DFT results

According to r2SCAN+rVV10 + transition-state theory with a kT/h prefactor, missing O atom near the interface of amorphous La<sub>2</sub>O<sub>3</sub> with amorphous SiO<sub>2</sub> (1.2 Å into the amorphous SiO2 from interface 1, total charge 0, reaction: Si-Si + H2 → Si-H + H-Si) (remark: one path at one site in one model; may include a change elsewhere in the stack; not checked against measurements) has a lg(k<sub>f</sub>/s⁻¹), ZPE-corrected, at 125 °C of -15.2, a lg(k<sub>f</sub>/s⁻¹), ZPE-corrected, at 400 °C of -3.5, a log10 of the reverse-reaction rate per second with zero-point vibrational energy correction, 125 °C of -18.0 and a log10 of the reverse-reaction rate per second with zero-point vibrational energy correction, 400 °C of -5.1.
According to rev-vdW-DF2, the reaction HCl* → Cl* + H* on Ru/Si-terminated CsCl-type RuSi(110) precovered with 8.2 Cl per nm² (0.97 nm² cell) (remark: this method missed its lab check on clean surfaces' barriers; the layer has a lower arrangement that the search missed; the surface itself rearranges; the layer rearranges into a higher form than its reference, and a lower one may exist; the search may have missed a lower arrangement of the layer; it binds differently on the clean surface) has a transition-state destabilisation relative to the clean surface, both energies referenced to the gas (positive = less stable) of 0.56 eV.
At the HSE06 hybrid DFT level, the gallium–carbon complex (Ga<sub>Al</sub>–C<sub>O</sub>) in alpha-Al<sub>2</sub>O<sub>3</sub> (charge 0, spin 1, about C1 symmetry, nucleus: Al with 5 O at 1.83 to 2.06 Å and 1 C at 2.08 Å, 2.08 Å from the atom with the most spin) shows a ²⁷Al nuclear quadrupole coupling constant (NQCC) of -4.36 MHz, a η<sub>EFG</sub> of 0.84, a site spin magnetisation (Voronoi-cell integration) of 0.058 electrons, an atomic s spin population ρ<sub>s</sub> (PAW sphere) of 0.008 electrons, a PAW-sphere p spin population of the atom of 0.019 electrons and an integrated d spin density inside the atomic PAW sphere of 0.013 electrons.
According to HSE06 ΔSCF on r2SCAN geometries, the lutetium–aluminum complex (Lu<sub>Hf</sub>–Al<sub>Hf</sub>) in monoclinic HfO<sub>2</sub> (charge -2, atom: Al with 6 O at 1.86 to 2.11 Å, part of the defect) (remark: such values missed their lab check, which had only other elements) has a ΔE<sub>B</sub>(Al 2p) relative to Al_Hf (q = -1) of -0.38 eV.
According to r2SCAN+rVV10, the etch step (*Ge)SiH3 + HF(g) → *GeH + SiH3F(g) (HF breaking the last Si-Ge back bond) on Ge(111) with a single hydrogen atom chemisorbed on each first-layer germanium atom (supercell cross-section 1.25 nm²) has a vibrational zero-point correction to ΔE‡ with respect to the pre-reaction adsorption complex of -0.10 eV, a zero-point energy difference, transition state minus isolated reactants of -0.05 eV, a zero-point vibrational energy (ZPVE) correction to the pre-reaction adsorption energy of 0.05 eV and a zero-point vibrational energy (ZPVE) correction to the reaction energy, with reactants and products at infinite separation of 0.02 eV.
At the r2SCAN meta-GGA level, an added boron atom in amorphous TaN (mean over configurations, highest saddle point along the easiest infinite (percolating) pathway) (remark: a learned potential made the glass) shows a closest host-atom distance from B of 1.81 angstrom and a first-shell coordination number of B of 6.
At the HSE06+rVV10 on r2SCAN+rVV10 geometries level, Pt adatom on freestanding pristine 1H-WSe<sub>2</sub> monolayer, biaxially stretched by 6% (remark: not checked against measurements) shows a penetration barrier through the sheet from the most stable site of 1.69 eV.
According to harmonic transition-state theory on r2SCAN+rVV10//rev-vdW-DF2, the reaction Co(iPr-dad)2* → Co(CH3CH(CH3)NCHCNCH(CH3)CH3)(iPr-dad)* + H* on Si-terminated CoSi2(111) precovered with 5.4 Cl per nm² (1.49 nm² cell, iPr-dad: 1,4-diisopropyl-1,4-diazabutadiene) (remark: the same calculation in rev-vdW-DF2 missed its lab check on clean surfaces' barriers; the barrier may be too high, as the path starts above the reactants' lowest state; any barrier to entering the layer is left out; may be too fast, as any rise to the separated fragments isn't counted) has a log10 of the reactive sticking coefficient at 300 °C, neglecting site blocking by the layer of -1.4.
At the ωB97M-V/SMD//B3LYP-D4 level, the 3rd TS for Si-O cleavage with H<sub>2</sub>F<sub>3</sub>⁻(aq) as the etching species and the Si(OSiH<sub>3</sub>)<sub>3</sub>-OSiH<sub>3</sub> cluster standing in for SiO<sub>2</sub> (3 further explicit waters, etchant at 1 mol/L, associative path; at this point: Si-O breaks) shows a Wiberg bond index of the Si–O bond to the leaving group of 0.20, an intrinsic atomic orbital (IAO) charge on the Si center of 1.94 e and a q<sub>IAO</sub>(leaving O) of -0.87 e.
At the HSE06 hybrid DFT level, tantalum at an interstitial site in zinc-blende AsGa [F-43m] (charge +2, spin 3/2, about Td symmetry, nucleus: Ga with 4 As at 2.44 to 2.47 Å, 6.22 Å from the atom with the most spin, mean of 12 alike) (remark: the isotropic part lacks core polarization) shows a ⁶⁹Ga isotropic hyperfine coupling of 2.59 MHz and a ⁶⁹Ga anisotropic hyperfine parameter b (A∥ = a + 2b) of 0.13 MHz.
According to DFT (PBEsol), the band of the O-H stretch of OH bonded to Si (one mode per cell) at the reacting site after the step H2O(g) → OH* + H* (at the two atoms of one dimer (bare Si and bare Ge)) on Si(001)-(2×1) surface terminated with hydrogen except at the reaction site (supercell cross-section 2.4 nm²) (remark: not checked against measurements; the product may have lower forms; rough, from few k-points) has a sum of the two in-plane components of the infrared intensity per cell of 140 km/mol.
According to DD-PBE0 on r2SCAN geometries, an extra W atom in organosilicate glass (SiCOH) with CH2 as a quarter of its bridges (charge +1, mean over cells) (remark: not checked against measurements; the glass is a bond-switching model; a lower path may be missing; charge or spin leaves the guest in some cells; an electronic state is unsure; a saddle is unconfirmed) has a ΔE‡ for 10 Å migration from the lowest-energy site of 4.18 eV.
According to r2SCAN+rVV10, the reaction O-Ge(OEt)3* + Te(SiMe3)2 → O-Ge(OEt)2(Te(SiMe3))* + SiMe3(OEt) (ligand swap with a co-reactant; following O-H* + Ge(OEt)4 → O-Ge(OEt)3* + EtOH; the grafted Ge is bonded to one O of the surface) on (101)-oriented alpha-cristobalite SiO<sub>2</sub> with a silanol number of 4.9 OH/nm2 (all single silanols) (slab area 1.63 nm² per cell) has a ΔZPE‡ relative to the adsorbed pre-reaction complex of -0.02 eV, a zero-point correction to E<sub>TS</sub> − E(separated reactants) of -0.03 eV, a ΔZPE of adsorption prior to reaction of 0.00 eV and a ΔE<sub>ZPE</sub> of reaction, separated products minus separated reactants of 0.01 eV.
At the r2SCAN+rVV10 level, a free-standing ZrO<sub>2</sub> slab (parent phase: polar orthorhombic Pca21, orientation: (001), cation layers: 6) (c as the polar axis, per 1×2 cell of area 53 Å²: 1 Mg replacing Zr in the innermost layers, 1 O missing, negative surface decorated with 2 H⁺ and positive surface with as many OH⁻) (remark: not checked against measurements; the doped film is only metastable; includes a rearrangement of a face) shows a Mg solution energy with rocksalt MgO as source and monoclinic ZrO<sub>2</sub> as sink of 0.763 eV per Mg.
At the PBEsol on HSE06 geometries level, C on N's site next to Zn on Al's site in wurtzite AlN [P63mc] (charge -1, spin 1/2, about C3v symmetry, nucleus: Zn with 3 N at 2.00 Å and 1 C at 2.12 Å, part of the defect, 2.12 Å from the atom with the most spin) (remark: the isotropic part lacks core polarization) shows a ⁶⁷Zn Fermi contact parameter a of 10.3 MHz and a ⁶⁷Zn anisotropic hyperfine constant b (A∥ = a + 2b) of 15.0 MHz.
According to r2SCAN meta-GGA, the hydrogen interstitial (H_i) in the vicinity of the interface between HfO<sub>2</sub>/SiO<sub>2</sub> and Si<sub>0.5</sub>Ge<sub>0.5</sub>(001) coherently strained to silicon (1.3 Å inside the amorphous SiO<sub>2</sub> layer from interface 1, the top (001) Si<sub>0.5</sub>Ge<sub>0.5</sub> face, coordinated by 1 Si when q = +1 and by 1 Si when q = -1) (remark: one site in one model; one charge is only metastable; its rebonding leaves an atom further out short of a bond; the same calculation in HSE06 missed its lab check) has an E(0/-1) − E<sub>V</sub>, with E<sub>V</sub> of Si<sub>0.5</sub>Ge<sub>0.5</sub> of -0.31 eV.